Computed values

At the DFT-r2SCAN level, MgV2ZrO6 in R3 shows a maximum site-projected spin moment of 1.656 μB.
At the PBEsol+D3(BJ) level, Mg16PSe15 in Imm2 shows a maximum site-projected spin moment of 0.295 μB.
At the DFT-PBEsol level, Li3VOF5 in P1 shows a maximum site-projected spin moment of 0.758 μB.
At the DFT-PBEsol level, H2CuSe2O6 in P21/c (remark: not the ground state) shows a maximum site-projected spin moment of 0.621 μB.
According to DFT-r2SCAN, the ScCo(1 1 0) surface in Pm-3m (film 10.9 angstroms in thickness) has a maximum site-projected spin moment of 1.393 μB.
At the DFT-r2SCAN level, N_O (2-fold site) in SrH2PbO2Br2 in Cm (sublattice concentration 1/16) (remark: doubtful: the result may have an error that comes from the set-up or the analysis) shows a maximum site-projected spin moment of 0.268 μB.
At the Hartree-Fock level, a neutral Cd vacancy in CuCdAlS3 in Cm (36-atom cell) shows a maximum site-projected spin moment of 0.567 μB.
According to DFT-HSE06, the (100) surface of UCuAs2 in P4/nmm (7.8 Å film) has a maximum site-projected spin moment of 1.969 μB.
According to HLE16, BaSr2CrF8 in P-1 has a maximum site-projected spin moment of 3.917 μB.
According to DFT-PBEsol, the perovskite SmRhO3(1 0 0) surface (film 11.4 angstroms in thickness) has a maximum site-projected spin moment of 5.016 μB.
According to DFT-HSE06, the CsVSe2(0 0 1) surface in C2/c (film 10.6 angstroms in thickness) has a maximum site-projected spin moment of 2.150 μB.
At the LDA+U level, Mn2HfWO8 in Cmmm (remark: not the ground state) shows a maximum site-projected spin moment of 3.813 μB.